First-principles data

the reaction 3 Al(CH3CH(CH2)CH3)3(g) + Cu(P(CH3)3)Cp(g) → CuAl2(s) + Al(CH3CH(CH2)CH3)2Cp(g) + 7 CH3C(CH2)CH3(g) + P(CH3)3(g) + 7/2 H2(g)
functional: CCSD(T) with measured sublimation enthalpies and rev-vdW-DF2's formation energy of the solid
reaction enthalpy ΔH at T = 298 K: 3.88 eV

5 Ti(CH<sub>3</sub>CH(CH<sub>3</sub>)O)4 + 3 Si<sub>2</sub>H<sub>6</sub> → Ti<sub>5</sub>Si<sub>3</sub> + 20 CH<sub>3</sub>C(CH<sub>3</sub>)O + 13 H<sub>2</sub> + 3 SiH<sub>4</sub> (Ti<sub>5</sub>Si<sub>3</sub> solid, all other species gaseous)
functional: ωB97M(2) with measured sublimation enthalpies and rev-vdW-DF2's formation energy of the solid
remark: the same calculation in ωB97M-V missed its lab check
reaction enthalpy ΔH at T = 298 K: 24.83 eV

overall reaction 5 MoOCl<sub>4</sub>(g) + 32 SiHCl<sub>3</sub>(g) → Mo<sub>5</sub>Si<sub>3</sub>(s) + 29 SiCl<sub>4</sub>(g) + 11 H<sub>2</sub>(g) + 5 H<sub>2</sub>O(g)
functional: ωB97M(2) with measured sublimation enthalpies and rev-vdW-DF2's formation energy of the solid
remark: the same calculation in ωB97M-V missed its lab check
reaction enthalpy ΔH at T = 298 K: -20.17 eV

the reaction Ir(C2H4)2Cp(g) + 9/16 N2H4(g) → Ir(s) + 7/8 CpH(g) + 7/4 C2H4(g) + 9/8 HCN(g) + 15/16 H2(g)
functional: ωB97M(2) with measured sublimation enthalpies
remark: the same calculation in ωB97M-V missed its lab check
reaction enthalpy ΔH at T = 298 K: 1.60 eV

reaction Mo(N(CH3)2)4(g) → Mo(s) + 8/3 CH3NCH2(g) + 2/3 N2(g) + 8/3 CH4(g)
functional: ωB97M-V with measured sublimation enthalpies
remark: this method missed its lab check
reaction enthalpy ΔH at T = 298 K: -1.28 eV

reaction Ti(C6H6)2(g) + 2 SiH2I2(g) → TiSi2(s) + C6H6(g) + 3 C2H2(g) + 2 H2(g) + 4 I(g)
functional: CCSD(T) with measured sublimation enthalpies and rev-vdW-DF2's formation energy of the solid
reaction enthalpy ΔH at T = 298 K: 11.24 eV

reaction ScBr<sub>3</sub>(g) + 5/6 Si<sub>3</sub>H<sub>8</sub>(g) → ScSi(s) + 3/2 SiBr<sub>2</sub>(g) + 10/3 H<sub>2</sub>(g), per ScBr<sub>3</sub> consumed
functional: CCSD(T) with measured sublimation enthalpies and rev-vdW-DF2's formation energy of the solid
reaction enthalpy ΔH at T = 298 K: 2.12 eV

reaction 31 Ni(acac)2(g) + 12 SiHCl3(g) + 43 H2(g) → Ni31Si12(s) + 62 CH2CCHCCH(g) + 36 HCl(g) + 124 H2O(g), acac: acetylacetonate
functional: ωB97M-V with measured sublimation enthalpies and rev-vdW-DF2's formation energy of the solid
remark: this method missed its lab check
reaction enthalpy ΔH at T = 298 K: 214.89 eV

reaction 2 Cu(hfac)(vtms)(g) → Cu(s) + Cu(hfac)2(g) + 2 vtms(g), hfac: hexafluoroacetylacetonate, vtms: vinyltrimethylsilane, SiC5H12
functional: ωB97M(2) with measured sublimation enthalpies
remark: the same calculation in ωB97M-V missed its lab check
reaction enthalpy ΔH at T = 298 K: 1.53 eV

the reaction Ni(acac)2(g) → Ni(s) + 5/2 C2H4(g) + 4 CO(g) + CH4(g), acac: acetylacetonate
functional: ωB97M(2) with measured sublimation enthalpies
remark: the same calculation in ωB97M-V missed its lab check
reaction enthalpy ΔH at T = 298 K: 4.17 eV

reaction 9 Cu(P(CH3)3)(acac)(g) + 13 Al(C2H5)3(g) → Cu9Al4(s) + 9 Al(C2H5)2(acac)(g) + 9 P(CH3)3(g) + 21 C2H4(g) + 21/2 H2(g), acac: acetylacetonate
functional: ωB97M(2) with measured sublimation enthalpies and rev-vdW-DF2's formation energy of the solid
remark: the same calculation in ωB97M-V missed its lab check
reaction enthalpy ΔH at T = 298 K: -3.71 eV

reaction CoCp2(g) + 2 SiHCl3(g) + H2(g) → CoSi(s) + SiCl4(g) + 2 CpH(g) + 2 HCl(g)
functional: ωB97M-V with measured sublimation enthalpies and rev-vdW-DF2's formation energy of the solid
remark: this method missed its lab check
reaction enthalpy ΔH at T = 298 K: -0.46 eV

the reaction Pt(CH3)3Cp(g) + 2 CH3CH2OH(g) → Pt(s) + CpH(g) + 2 CH3CHO(g) + 3 CH4(g)
functional: CCSD(T) with measured sublimation enthalpies
reaction enthalpy ΔH at T = 298 K: -1.84 eV

WCl<sub>6</sub>(g) + 5/2 Si<sub>2</sub>H<sub>6</sub>(g) → WSi<sub>2</sub>(s) + 3 SiCl<sub>2</sub>(g) + 15/2 H<sub>2</sub>(g)
functional: CCSD(T) with measured sublimation enthalpies and rev-vdW-DF2's formation energy of the solid
reaction enthalpy ΔH at T = 298 K: -2.18 eV

the reaction WBr5(g) + 5/4 SiH4(g) → W(s) + 5/4 SiBr4(g) + 5/2 H2(g)
functional: ωB97M(2) with measured sublimation enthalpies
remark: the same calculation in ωB97M-V missed its lab check
reaction enthalpy ΔH at T = 298 K: -3.07 eV

Rh(CH<sub>2</sub>CHCH<sub>2</sub>)<sub>3</sub>(g) + 3/2 CH<sub>3</sub>OH(g) -> Rh(s) + 3 CH<sub>3</sub>CHCH<sub>2</sub>(g) + 3/2 HCHO(g)
functional: ωB97M-V with measured sublimation enthalpies
remark: this method missed its lab check
reaction enthalpy ΔH at T = 298 K: -1.04 eV

reaction Cu(hfac)(cod)(g) + 2 AlH3(N(CH3)3)(g) → CuAl(s) + AlH2(hfac)(g) + cod(g) + 2 N(CH3)3(g) + 2 H2(g), cod: 1,5-cyclooctadiene, hfac: hexafluoroacetylacetonate
functional: ωB97M(2) with measured sublimation enthalpies and rev-vdW-DF2's formation energy of the solid
remark: the same calculation in ωB97M-V missed its lab check
reaction enthalpy ΔH at T = 298 K: -0.81 eV

the reaction Pt(CH2CHCH2)2(g) + SiH3N(CH3)2(g) → PtSi(s) + 2 CH3CHCH2(g) + CH3NCH2(g) + H2(g)
functional: ωB97M-V with measured sublimation enthalpies and rev-vdW-DF2's formation energy of the solid
remark: this method missed its lab check
reaction enthalpy ΔH at T = 298 K: -2.35 eV

the reaction Ru(C6H6)(tmm)(g) + 4 CH3CH(CH3)OH(g) → Ru(s) + 4 CH3C(CH2)OH(g) + 5 C2H4(g), tmm: trimethylenemethane
functional: ωB97M(2) with measured sublimation enthalpies
remark: the same calculation in ωB97M-V missed its lab check
reaction enthalpy ΔH at T = 298 K: 4.74 eV